With PBEsol, we obtain for Pb3SnSTe3 (space group R3m) a volume of 30.7 Å³/atom.
With rev-vdW-DF2, we obtain for SrPd2SiAs (space group I4mm) a volume of 19.3 Å³/atom.
With HSE06, we obtain for Al5As2Sb3 (space group R-3m) (-1% biaxial strain in the (11-20) plane) a volume of 20.9 Å³/atom.
With PBEsol, we obtain for Sr2Mn2OTe2F2 (space group I4/mmm) a volume of 19.2 Å³/atom.
Calculations on TiCoPtGa (space group I-4m2) (under 8 GPa) with MACE-MPA-0 (machine-learned potential) yield a volume of 13.4 Å³/atom.
With r2SCAN+SOC, we obtain for ScPdCu (space group I4mm) a volume of 15.8 Å³/atom.
Calculations on LaZrBiO6 (space group P312) with PBEsol yield a volume of 15.1 Å³/atom.
With HSEsol, we obtain for AuCuCoSn (space group P3m1) (under 15 GPa) a volume of 14.9 Å³/atom.